1. BiIrO₄ (P1̄), neutral Ir on the Bi site, 36-atom cell, chemical potentials of the pure elements: PBEsol formation energy 3.13 eV
2. Bi₃La₇N₂ (I4/mmm), neutral Bi on the La site (site 1 of 3), 24-atom cell, chemical potentials of the pure elements: PBEsol formation energy 0.37 eV
3. AsB₇P₄Sb₂ (Cm), neutral B-site vacancy (site 7 of 7), 42-atom cell, chemical potentials of the pure elements: r2SCAN formation energy 1.97 eV
4. RhY₃Zn₂ (P4/mmm), neutral Y-site vacancy (14-fold site), 24-atom cell, chemical potentials of the pure elements: LDA (remark: doubtful: it includes the strain energy of another functional's geometry) formation energy 2.79 eV
5. C₅GeSi₆ (C222), neutral Ge on the Si site (3-fold site), 72-atom cell, chemical potentials of the pure elements: r2SCAN formation energy 0.95 eV
6. CoCuMgO₄ (Imma), neutral O-site vacancy (4-fold site), 28-atom cell, chemical potentials of the pure elements: HSE06 (remark: doubtful: it includes the strain energy of another functional's geometry) formation energy 2.01 eV
7. B₂GaP₃ (P3m1), neutral P-site vacancy (site 6 of 6), 48-atom cell, chemical potentials of the pure elements: PBEsol formation energy 4.50 eV
8. Al₃CoCu₂ (P3m1), neutral C in an interstitial position, 54-atom cell, chemical potentials of the pure elements: MACE-MPA-0 (machine-learned potential) formation energy 0.94 eV
9. Hf₂SSe₇Ti₂ (P3m1), neutral Ti on the Hf site (next to 3 S and 3 Se), 36-atom cell, chemical potentials of the pure elements: rVV10 formation energy 0.72 eV
10. Al₂Ga₅Sb₇ (P1), neutral Sb-site vacancy (site 1 of 4), 28-atom cell, chemical potentials of the pure elements: HSE06 (remark: doubtful: it includes the strain energy of another functional's geometry) formation energy 3.74 eV
11. PRh₃Y (I4mm), neutral Rh-site vacancy (12-fold site), 25-atom cell, chemical potentials of the pure elements: HSE06 (remark: doubtful: it includes the strain energy of another functional's geometry) formation energy 2.14 eV
12. Ag₂AuIn (I4/mmm), neutral Au-site vacancy, 36-atom cell, chemical potentials of the pure elements: MACE-MPA-0 (machine-learned potential) formation energy 0.69 eV
13. Ge8S3Se4Te (Pm), neutral S vacancy (site 3 of 3), 32-atom cell, from the pure elements: r²SCAN+rVV10 formation energy 2.59 eV
14. HfN₄TiZr₂ (P3m1), neutral Hf on the Ti site, 32-atom cell, chemical potentials of the pure elements: HSE06 (remark: doubtful: it includes the strain energy of another functional's geometry) formation energy -0.44 eV
15. AgAs₂AuBa₂ (P6̄m2), neutral Au-site vacancy, 24-atom cell, chemical potentials of the pure elements: PBEsol formation energy 0.95 eV
16. BaIr₂O₆ (P3̄1m), neutral Ir-site vacancy, 27-atom cell, chemical potentials of the pure elements: HSE06 (remark: doubtful: it includes the strain energy of another functional's geometry) formation energy 5.75 eV
17. AlCaGaS₄ (Cmcm), neutral S-site vacancy (4-fold site), 56-atom cell, chemical potentials of the pure elements: r2SCAN formation energy 3.63 eV
18. HK₃Te (Pm3̄m), neutral H self-interstitial, 40-atom cell, chemical potentials of the pure elements: LDA (remark: doubtful: it includes the strain energy of another functional's geometry) formation energy 1.27 eV
19. Ga4AlSb5 (I-4m2), neutral Sb-on-Al antisite, 50-atom cell, from the pure elements: PBEsol (remark: doubtful) formation energy 1.57 eV
20. GeRhSi₂Sr (I4mm), neutral Ge-site vacancy, 25-atom cell, chemical potentials of the pure elements: HSE06 (remark: doubtful: it includes the strain energy of another functional's geometry) formation energy 1.54 eV
21. Mg₃Ni₈Sn (Cm), neutral Mg-site vacancy (next to 4 Mg and 12 Ni), 36-atom cell, chemical potentials of the pure elements: PBEsol formation energy 2.31 eV
22. Ag₅Au₄InSn₂ (P3m1), neutral Sn on the In site, 48-atom cell, chemical potentials of the pure elements: HSE06 (remark: doubtful: it includes the strain energy of another functional's geometry) formation energy 0.28 eV
23. NbWSi3C5 (P3m1), neutral Nb vacancy, 40-atom cell, from the pure elements: MACE-MPA-0 (machine-learned potential) formation energy 4.25 eV
24. CScSnZr (P3̄m1), neutral C-site vacancy (next to 6 Zr), 32-atom cell, chemical potentials of the pure elements: PBEsol formation energy 3.15 eV
25. Nb₂Ti₃ (I4/mmm), neutral H in an interstitial position, 25-atom cell, Nb-rich growth conditions: r²SCAN+SOC (remark: doubtful: it includes the strain energy of another functional's geometry) formation energy -0.62 eV
26. Se₈Sn₂TaZr (P2/m), neutral Se-site vacancy (next to 2 Sn and 1 Ta), 36-atom cell, chemical potentials of the pure elements: r²SCAN+D3(BJ)+SOC (remark: doubtful: it includes the strain energy of another functional's geometry) formation energy 1.37 eV
27. AlCu₄In₃O₈ (C2/m), neutral O self-interstitial, 32-atom cell, chemical potentials of the pure elements: r2SCAN formation energy -0.78 eV
28. AlF₆Ir (R3̄), neutral Al-site vacancy, 32-atom cell, chemical potentials of the pure elements: r²SCAN+D3(BJ) formation energy 10.69 eV
29. Al₃Fe₅ (Im3̄m), neutral Fe-site vacancy (next to 8 Fe), 32-atom cell, Al-rich growth conditions: PBEsol formation energy 2.03 eV
30. CuO₅Ti₂ (C2/c), neutral O-site vacancy (3-fold site), 32-atom cell, chemical potentials of the pure elements: r²SCAN+rVV10 (remark: doubtful: it includes the strain energy of another functional's geometry) formation energy 3.91 eV
31. Al₈LaMg₃ (P3), neutral Al-site vacancy (site 1 of 4), 36-atom cell, chemical potentials of the pure elements: r2SCAN formation energy 0.66 eV
32. SrNi3Si2 (P63/mmc), neutral Si vacancy, 36-atom cell, from the pure elements: HSE06 (remark: doubtful: it includes the strain energy of another functional's geometry) formation energy 2.94 eV